First-principles data

Within hybrid DFT (HSE06), B6Ge3O17Rb4 [Cc, No. 9] is found to have a calculated least direct gap of 5.93 eV and a calculated band gap with spin-orbit coupling of 5.93 eV.

Within DFT (r2SCAN), Al2InY2 [P4/mbm, No. 127] is found to have a field gradient Vzz (Y) of -6.90 ×10²¹ V/m², a field gradient's asymmetry (Y) of 0.42, a field gradient Vzz (In) of -2.07 ×10²¹ V/m², a field gradient's asymmetry (In) of 0.00, a quadrupole coupling size (In) of 38.6 MHz and a highest NQR line (In) of 6.44 MHz.